{"formula": "MgS", "sg": "P42/mnm", "xc": "DFT-PBEsol", "orientationally averaged electronic relative permittivity εr,∞": 3.970, "static refractive index n(0) averaged over directions": 1.993, "signed birefringence (nε − nω)": -0.004, "expt.": "MgS (B1, Fm-3m): refractive index = 2.271 (at 589 nm); MgS (rock-salt, Fm-3m): electronic permittivity = 5.11"}